DFT results

We ran DFT (PBEsol) on Y4GaAu3 in Cm (remark: doubtful: the cell and its end members may not have kept one structure) and found that its energy of mixing from YGa and YAu in the Cmcm structure is 24.02 meV/atom.